Computed values

InGaI6 (space group C2) was studied in HSE06+D3(BJ), where its E_form equals -0.88 eV per atom.
InAl3P3Sb (space group R3m) was studied in SOGGA, where its E_form equals -0.23 eV per atom.
Within PET-MAD-S 1.6 (machine-learned potential), CN4Na4Si (space group No. 12) is found to have an E_form of -0.42 eV per atom.
CuHg7 (space group No. 69) was studied in DFT (PBEsol), where its E_form equals 0.09 eV per atom.
Within DFT (LDA), GaO4V (space group No. 63) (remark: doubtful: it includes the strain energy of another functional's geometry) is found to have an E_form of -2.42 eV per atom.
Within r2SCAN+rVV10, MgNiRuZr (space group No. 216) is found to have an E_form of -0.34 eV per atom.
MoSc2Si5 (space group No. 107) was studied in hybrid DFT (HSE06) (remark: doubtful: it includes the strain energy of another functional's geometry), where its E_form equals -0.24 eV per atom.
H3Nb2Se6Ta (space group No. 8) was studied in r2SCAN+D3(BJ)+SOC, where its E_form equals -0.87 eV per atom.
Ti3N (space group P6322) was studied in BEEF-vdW, where its E_form equals -0.92 eV per atom.
Ag2SeSiTe2 (space group No. 36) was studied in PET-MAD-S 1.6 (machine-learned potential), where its E_form equals -0.15 eV per atom.
Within SevenNet-l3i5 (machine-learned potential), Au3BaSi (space group No. 107) is found to have an E_form of -0.58 eV per atom.
BeCaHSb (space group No. 156) was studied in AM05, where its E_form equals -0.54 eV per atom.
Al6AsN5 (space group No. 157) was studied in PET-OMat-S+D3(BJ) (machine-learned potential), where its E_form equals -1.20 eV per atom.
Within PET-OMat-S (machine-learned potential), In2La3 (space group No. 71) is found to have an E_form of -0.43 eV per atom.
AgScY2 (space group No. 99) was studied in hybrid DFT (HSE06), where its E_form equals -0.10 eV per atom.
Co2NiTa2V (space group No. 12) was studied in optPBE-vdW, where its E_form equals -0.26 eV per atom.
Within hybrid DFT (HSE06), CdZn3Se3Te (space group P3m1) is found to have an E_form of -0.73 eV per atom.
Within PET-MAD-S 1.6 (machine-learned potential), Cd2Mg2SeTe3 (space group No. 38) is found to have an E_form of -0.89 eV per atom.
BaSrTlTaO6 (space group F-43m) was studied in DFT (PBEsol), where its E_form equals -2.46 eV per atom.
Within r2SCAN+rVV10, In5AlAs3P3 (space group P3m1) is found to have an E_form of -0.38 eV per atom.
Within DFT (LDA), Be4S5Se3Zn4 (space group No. 160) (remark: doubtful: it includes the strain energy of another functional's geometry) is found to have an E_form of -0.87 eV per atom.
C3GeSi6 (space group No. 160) was studied in DFT (r2SCAN), where its E_form equals 0.30 eV per atom.
Within SevenNet-0 (machine-learned potential), LiMgN3O6 (space group No. 160) is found to have an E_form of -0.89 eV per atom.
SSe3SnZn3 (space group No. 156) was studied in hybrid DFT (HSE06), where its E_form equals -0.68 eV per atom.
AgCuIn2Se3S (space group P1) was studied in hybrid DFT (HSE06), where its E_form equals -0.57 eV per atom.
Cd3Hg2SeTe4 (space group I-4m2) was studied in SG4, where its E_form equals -0.25 eV per atom.
Within PET-MAD-S 1.6 (machine-learned potential), AgCu2S4Si (space group No. 121) is found to have an E_form of -0.50 eV per atom.
Mo2Co3Ni (space group P-6m2) was studied in MACE-MPA-0 (machine-learned potential), where its E_form equals 0.19 eV per atom.
AlAs2Ga2P (space group No. 44) was studied in DFT (PBEsol), where its E_form equals -0.39 eV per atom.
Within SCAN, AlBe2CuTe4 (space group No. 121) (remark: doubtful: it includes the strain energy of another functional's geometry) is found to have an E_form of -0.40 eV per atom.
SSeSnZn (space group No. 10) was studied in PET-OMAD-S (machine-learned potential), where its E_form equals -0.43 eV per atom.
Within DFT (r2SCAN), AuNi4 (space group No. 12) is found to have an E_form of 0.18 eV per atom.